Calculated properties

An O atom (bonded to 2 In and 2 Zn at 1.97 to 2.34 Å) in amorphous In-Ga-Zn oxide (In:Ga:Zn = 1:1:4) (defect-free, quenched sample 4) was studied in r2SCAN with semicore states (remark: such values missed their lab check; a learned potential made the glass; the sign means little, as η is near 1), where its C_Q(¹⁷O) equals -2.48 MHz.
rutile-structured TiO2 with Ti-site Zr substitution (1 in 8 f.u.) (film of Cm symmetry, (110) orientation, epitaxially clamped to MoO2, axes of the rutile aristotype, a ≤ b convention) was studied in PBEsol on r2SCAN+rVV10 geometries (remark: not checked against measurements; for one orientation of the dopants), where its mean O Born charge Z* parallel to a equals -2.70 e, its average Born effective charge of O along the b axis equals -2.70 e and its average dynamical effective charge of oxygen in the c direction equals -3.58 e.
the aqueous cleavage of the Si-O bond of Si(C2H5)(OH)2-OSiH3 (a cluster model of a low-k film or a silane's monolayer) by HF (microsolvated by 3 extra waters, 1 mol/L etchant, associative route) was studied in ωB97M-V/SMD//B3LYP-D4 (remark: this method missed its lab check), where its gas-phase ΔEel part of the activation Gibbs energy at 25 °C equals -19.8 kJ/mol, its continuum solvation component of the Gibbs free energy barrier at 25 °C equals 13.4 kJ/mol, its zero-point correction to the Gibbs free energy barrier at 25 °C equals 18.9 kJ/mol, its thermal enthalpy contribution to the Gibbs free energy of activation at 25 °C equals -4.5 kJ/mol and its entropy term (-TΔS) of the free energy barrier at 25 °C equals 62.2 kJ/mol.
Within rev-vdW-DF2, an AbA-BaB-stacked antiparallel bilayer with MoSe2 on top of WSe2 (stacking listed bottom to top, anions in uppercase, layers strained to a common in-plane lattice constant) (remark: not checked against measurements; sensitive to the choice of valence shells) is found to have an interlayer distance between facing atomic planes of 3.170 Å.
Within r²SCAN, an O atom (bonded to 1 In, 2 Ga and 1 Zn; 3.22 Å from the defect) at interstitial H (charge -1; as H on metal; nearest metals Zn at 1.9 Å, In at 1.9 Å, Ga at 2.6 Å, In at 2.8 Å and Zn at 2.8 Å) in amorphous In-Ga-Zn oxide (In:Ga:Zn = 1:3:2) (remark: not checked against measurements; a learned potential made the glass; usually not the lowest form at this charge; includes a lasting rearrangement of the glass; without the cell's charged background, about 0.2 eV higher per unit of positive charge; with the core hole its sign may differ) is found to have an initial-state O 1s core-level binding energy shift relative to the O average in the defect-free film of 0.22 eV and an O 1s binding energy shift without final-state effects, relative to the same atom in the absence of the defect of 0.14 eV.
The etch step (*O)SiF3 + PF5(g) → *OPF4 + SiF4(g) (PF5 breaking the last Si-O back bond; once the site has reacted with 1 HF) on OH-terminated α-quartz SiO2(0001) (geminal silanols, 9.7 OH/nm²) (lateral cell size: 1.44 nm²) was studied in RPBE//r2SCAN+rVV10 (remark: r2SCAN+rVV10 missed its lab check on barriers; the saddle covers only part of the step), where its forward barrier from the adsorbed state equals 4.29 eV and its E(TS) − E(separated reactants) equals 4.88 eV.
The N_i defect in β-Ga2O3 in C2/m (charge -1, at a 3-fold site of O, Cs symmetry, local vibrational mode: the only one, mainly a stretch of O-N) was studied in PBEsol at r2SCAN's lattice (remark: its lab check passed, but had no case like this), where its wave number within the harmonic approximation equals 1028 cm-1.
An Al atom (in C4H10AlO; bonded to O and C, and to Si of the surface) of reacted AlMe2(OiPr) (split into C4H10AlO (on Si) and CH3 (on Si)) on bare Si(100), with buckled dimers (p(2×2)) (coverage 0.85 per nm²) was studied in r2SCAN ΔSCF on r2SCAN+rVV10 geometries (remark: its lab check passed, but had no case like this; its calibration, in a metal, may not carry over; other products may be lower), where its Al 2p3/2 binding energy (referenced to the vacuum level of the adsorbate-free surface, calibrated to one measured line) equals 79.26 eV.
Within HSE06 ΔSCF on r2SCAN geometries, the Ti_W defect in 2H-WSe2 (2H polytype, at the measured lattice, charge -2, atom: Se with 1 Ti at 2.52 Å and 2 W at 2.53 Å, 2.5 Å from the defect) (remark: such values missed their lab check, which had only other elements) is found to have a Se 3d core-level shift relative to the perfect crystal of -1.27 eV.
Within binary-encounter-Bethe (BEB) theory on Hartree-Fock orbitals with an ωB97M-V threshold, gaseous SiF3O (name: trifluorosiloxy radical) (remark: not checked against measurements) is found to have an electron energy at the ionization cross section maximum of 120 eV.
Within HSE06 on r2SCAN geometries, an In atom (bonded to 4 O; to 5 O without the defect; 2.19 Å from the defect) at an O vacancy (charge 0; the missing O was bonded to 2 In and 2 Zn; nearest metals In at 1.8 Å, In at 2.2 Å, Zn at 2.5 Å and Zn at 2.6 Å) in amorphous InGaZnO4 of low density (5.24 g/cm³) (remark: such values missed their lab check, which had only other elements; a learned potential made the glass) is found to have a QCC C_Q for In-115 of -162 MHz.
the Fe(CO)3⁺ + Br + 2e⁻ channel in electron ionization of gaseous FeBr(CO)3 was studied in ωB97M-V//ωB97X-D3(BJ) (remark: not checked against measurements; far from the other functionals; a ground state's spin is unsure), where its 0 K thermochemical limit for the reaction equals 9.69 eV.
Zr2Ni2In in P4/mbm (r2SCAN lattice parameters and atomic positions) was studied in r2SCAN + Boltzmann transport with a constant relaxation time (remark: this method missed its lab check on Hall coefficients for a constant mean free path; so anisotropic that a polycrystal's value can lie far from the mean), where its ordinary Hall effect (OHE) coefficient in a weak a-axis magnetic field at 295 K (negative for electrons) equals 3.18 ×10⁻¹⁰ m³/C, its low-field ordinary Hall coeff. (295 K, B ∥ c, n-type negative) equals 8.98 ×10⁻¹⁰ m³/C and its 295 K ordinary Hall coeff. (low field, avg. over directions, − for electrons, + for holes) equals 5.11 ×10⁻¹⁰ m³/C.
Within r²SCAN, a Zn atom (bonded to 5 O; 3.19 Å from the defect) at interstitial H (charge -1; as H on metal; nearest metals Ga at 1.6 Å, Zn at 1.9 Å, Ga at 2.5 Å, Zn at 3.2 Å and Zn at 3.5 Å) in In-Ga-Zn oxide (amorphous, 1:3:6 metal atomic ratio) (remark: such values missed their lab check; a learned potential made the glass; usually not the lowest form at this charge) is found to have a ⁶⁷Zn quadrupolar coupling constant C_Q of -15.5 MHz and an asymmetry parameter η of the electric field gradient tensor of 0.68.
Vacancy-mediated Ru diffusion on the Ir sublattice in Ir (path: the lowest for long-range travel) was studied in GGA-PBEsol (remark: a rival form or path lies close; this method missed its lab check), where its lowest principal value of the elastic dipole difference, saddle point minus orientation-averaged ground state (positive = expansive) equals 0.6 eV, its second-largest eigenvalue of the migration dipole tensor P_sad − ⟨Pgs⟩, ground state averaged over its orientations, positive sign for dilation equals 4.8 eV and its largest principal value of the saddle-point elastic dipole tensor relative to the orientationally averaged ground-state dipole tensor (positive for lattice expansion) equals 18.7 eV.
The Ru_In defect in bixbyite In2O3 in Ia-3 (charge +2, spin 3/2, on the In site with 6 O at a mean 2.18 Å, about S6 symmetry, nucleus: O with 4 In at 2.11 to 2.25 Å, 4.01 Å from the atom with the most spin, mean of 6 alike) was studied in HSE, where its ¹⁷O isotropic hyperfine coupling constant equals -0.58 MHz, its oxygen-17 anisotropic hyperfine constant b, defined by A∥ = a + 2b equals -0.33 MHz, its ¹⁷O CQ equals 1.74 MHz, its ηQ equals 0.59, its site spin magnetisation (Voronoi-cell integration) equals 0.004 electrons and its p-projected spin magnetization within the atom's PAW sphere equals 0.003 electrons.